At the optB88-vdW//rev-vdW-DF2 level, the reaction Ru(Me-amd)2* + O* → Ru(Me-amd)* + CH3NC(CH3)(O)NCH3* on Ru(10-11) (Me-amd: N,N'-dimethylacetamidinate) (remark: this method puts whole depositions too far uphill) shows a reaction energy (each species adsorbed separately) of 1.22 eV.